| compound | space group | case | method | remark | equilibrium E_a for Al-vacancy-assisted diffusion from the ground-state site, Rh-rich [eV] | activation energy for Al-vacancy-mediated diffusion at equilibrium under Al-rich conditions, referenced to the most stable site [eV] |
|---|---|---|---|---|---|---|
| rhodium aluminide | Pm-3m, No. 221 | cobalt impurity atoms dissolved, Δμ_i ≤ 0 and vacancy E_f ≥ 0 as the only bounds on the rich limits, no limits from other compounds | PBEsol on r2SCAN geometries | the same calculation in r2SCAN missed its lab check | 2.82 | 7.69 |